- Cs3MgBrCl4 in I4/mcm, gap: HSE06, wavelength: 589, thickness: 500: an independent-particle absorption spectrum (r2SCAN+rVV10, shifted to HSE06's gap) calculated absorption onset offset E_onset − Eg 0.16 eV, index of refraction at 589 nm 1.66, Δn at 589 nm 0.004
- Be2PoTe in P3m1, gap: HSE06, wavelength: 589, thickness: 500: an independent-particle absorption spectrum (r2SCAN+rVV10, shifted to HSE06's gap) calculated absorption onset offset E_onset − Eg 0.52 eV, spread in the absorption edge across light polarizations 0.45 eV, absorption coefficient at 589 nm 0.00 per μm, theoretical maximum solar cell efficiency for a film 500 nm thick 4.3 %, index of refraction at 589 nm 2.92, Δn at 589 nm 0.040
- Ca3Be4Zn2As6 in P-3m1, gap: HSE06, wavelength: 589, thickness: 500: an independent-particle absorption spectrum (r2SCAN+rVV10, shifted to HSE06's gap) calculated absorption onset offset E_onset − Eg 1.39 eV, index of refraction at 589 nm 3.43, Δn at 589 nm 0.164
- Li2MgGeO4 in Pmn2_1, gap: HSE06, wavelength: 589, thickness: 500: an independent-particle absorption spectrum (r2SCAN, shifted to HSE06's gap) calculated absorption onset offset E_onset − Eg 0.03 eV, index of refraction at 589 nm 1.67, Δn at 589 nm 0.007
- Li2ZnSiO4 in Pc, gap: G0W0, wavelength: 589, thickness: 500: an independent-particle absorption spectrum (r2SCAN, shifted to G0W0's gap) calculated absorption onset offset E_onset − Eg 0.40 eV, index of refraction at 589 nm 1.61, Δn at 589 nm 0.010